Computed values

1. silver antimonate (C2/m): r2SCAN avg. Bader vol. (Ag) 19.7 Å3, avg. Bader vol. (Sb) 9.2 Å3, avg. Bader vol. (O) 13.9 Å3
2. Sc<sub>3</sub>SiTe<sub>2</sub> (C2/m): r2SCAN avg. Bader vol. (Sc) 12.1 Å3, avg. Bader vol. (Si) 32.4 Å3, avg. Bader vol. (Te) 37.4 Å3
3. SnTl<sub>2</sub>K<sub>2</sub>O<sub>6</sub> (C2/m): r2SCAN avg. Bader vol. (K) 19.4 Å3, avg. Bader vol. (Tl) 16.3 Å3, avg. Bader vol. (Sn) 10.4 Å3, avg. Bader vol. (O) 15.5 Å3
4. PuKCs<sub>2</sub>Cl<sub>6</sub> (P2<sub>1</sub>/c): r2SCAN+U avg. Bader vol. (Cs) 41.1 Å3, avg. Bader vol. (K) 20.9 Å3, avg. Bader vol. (Pu) 20.3 Å3, avg. Bader vol. (Cl) 38.1 Å3